formula  system  method  remark  shortest Hf(adsorbate)-Al(surface) bond length [Å]
HfCl4 on unpassivated RuAl(110)  adsorbed without dissociation, 1.00/nm²  rev-vdW-DF2  at best metastable, as a reacted form is lower in r2SCAN+rVV10  2.58